Crystal, Space group, Case, Method, Remark, Result, observed
cubic CaGeBr6, #225, -, MS2, -, average electron effective mass 0.29 mₑ, -
triclinic C15H30InN3O3S3, #2, under 1.5 GPa, r2SCAN+D4, doubtful, reciprocal of the direction-averaged inverse hole effective mass 5.255 mₑ, -
rhombohedral MgGa2GeO6, #146, -, DFT-HSE06, -, calculated band-gap energy 4.93 eV, -
tetragonal MgAu5Hg2, #139, -, DFT-PBEsol, -, E_f -0.18 eV per atom, -
Rh2O3(II)-type Fe2O3, Pbcn, +1% uniaxial strain along [100], DFT-r2SCAN, -, calculated band-gap energy 0.32 eV, "unstrained Fe2O3 (α, corundum type, R-3c): band gap 2.1 eV"
HgZn3Se3Te, P3m1, -, WC, doubtful: it includes the strain energy of another functional's geometry, E_f -0.46 eV per atom, -
Pt3Cu3Ga2, Pmmm, on the lattice of Ag3Cu3Ga2, DFT (LDA), -, D(E) averaged from about 0.2 eV below to about 0.2 eV above E_F 0.274 states/eV per atom, -
monoclinic NiIrPt4Al8, #10, -, DFT-r2SCAN, -, θ_D^el 392.7 K, -
orthorhombic Ge5Si4C, #44, +0.5% (001) biaxial strain, DFT-r2SCAN, -, D(E) averaged from about 0.2 eV below to about 0.2 eV above E_F 0.057 states/eV per atom; strain energy per atom 0.516 meV per atom; avg. in-plane stress (+ = tension) 0.901 GPa, -
PuSn2, Cmmm, -, DFT-PBEsol, -, density ρ 10.72 g/cm³; mean nearest-neighbour distance 3.017 angstrom; unit cell dimension a 5.272 angstrom; lattice constant b 8.622 angstrom; lattice constant c 3.281 angstrom; average distance from the Sn site to its 11 nearest neighbors 3.249 angstrom, -
tetragonal ordered Mg0.2Hg0.8S0.2Te0.8, #119, -, SevenNet-l3i5 (machine-learned potential), without LO-TO splitting, highest-frequency Γ mode without LO–TO splitting 238 cm⁻¹, -
tetragonal MgCrSi4O10, #130, -, HISS, -, calculated band-gap energy 5.53 eV, -
tetragonal BeGa2Te4, #82, +1% (001) biaxial strain, PET-OMat-S (machine-learned potential), -, mean atomic volume 29.8 Å³ per atom, -
monoclinic cadmium germanium diphosphide, #8, -, PET-OMAD-S (machine-learned potential), -, relative energy E_rel (reference: I-42d ordering) 137.2 meV per atom, -
trigonal ordered In0.25Al0.75P, #156, -, GFN1-xTB (tight binding), -, mean atomic volume 22.7 Å³ per atom, -
rhombohedral PdAuSn6, #148, -, DFT-PBEsol, -, E_f -0.17 eV per atom, -
Ta2TiSiC4, P3m1, -1% biaxial strain in the (10-10) plane, DFT-r2SCAN, -, calculated band-gap energy 0.00 eV, -
trigonal ordered ZrSe1.6Te0.4, #156, -, rMS-RPBEl, doubtful: it includes the strain energy of another functional's geometry, E_f -1.23 eV per atom, -
cubic AsAuF6, #225, in the unit cell of SbAuF6, DFT-HSE06, -, calculated min. direct gap 2.695 eV, -
orthorhombic Pd2InSn, #47, -, DFT-r2SCAN, -, calculated band-gap energy 0.00 eV, -
tetragonal Ca4Sb2S, #139, -, DFT-PBEsol, -, E_f -1.28 eV per atom, -
orthorhombic xenon, #69, -, HSE06+D3, -, density ρ 2.765 g/cm³; mean nearest-neighbour distance 4.515 angstrom; unit cell dimension a 4.712 angstrom; lattice constant b 7.905 angstrom; lattice constant c 16.93 angstrom; min. NN distance for Xe 4.515 angstrom, "Xe (fcc, Fm-3m): density 3.77 g/cm³"
orthorhombic In2GaBP4, #39, -, DFT-r2SCAN, -, relative energy E_rel (reference: Pmm2 ordering) -35.76 meV per atom, -
hexagonal CaPtO3, #194, -, HLE17, -, calculated band-gap energy 2.06 eV, -
LaAlPAs, Cm, -, DFT-r2SCAN, -, strong-absorption onset (α = 10 μm⁻¹) 1.788 eV; 589 nm reflectivity 37.46 %; n at 589 nm 3.965; imaginary refractive index (589 nm) 0.842; n at 193 nm 1.447; imaginary refractive index (193 nm) 2.156, -
tetragonal MgPdAu6, #139, -, PET-OMat-S (machine-learned potential), -, shear modulus (VRH average) 22.05 GPa; E_VRH 62.44 GPa; single-crystal elastic constant C11 146.9 GPa; single-crystal elastic constant C12 115.9 GPa; single-crystal elastic constant C13 112.5 GPa; single-crystal elastic constant C33 138.1 GPa, -
monoclinic C10H4Br2N4S4, #14, under 2 GPa, rVV10, -, average electron effective mass 1.65 mₑ, -
trigonal ordered Ga0.5Al0.5P0.25As0.75, #156, "+2% strain along [0001], no Poisson relaxation", PET-OMAD-S (machine-learned potential), -, strain energy per atom 3.945 meV per atom; axial stress under uniaxial loading (tensile positive) 2.800 GPa, -
HgFeC4N4S4, I-4, -, DFT-r2SCAN, -, E_f 0.09 eV per atom, -
tetragonal Ag8Co, #139, -, DFT-PBEsol, not the ground state, single-crystal elastic constant C13 110.7 GPa; single-crystal elastic constant C33 141.9 GPa; single-crystal elastic constant C44 50.85 GPa; highest spin magnetic moment among all atomic sites 1.730 μB; Poisson's ratio (Hill) 0.379; v_L (polycrystal) 3.956 km s⁻¹, -
tetragonal HfCdMg2, #123, in the unit cell of TiCdMg2, DFT-PBEsol, -, mean nearest-neighbour distance 2.970 angstrom; average distance from the Hf site to its 12 nearest neighbors 3.007 angstrom, -
monoclinic BaTeCl6, #5, -, DFT-r2SCAN, -, mean atomic volume 30.8 Å³ per atom, -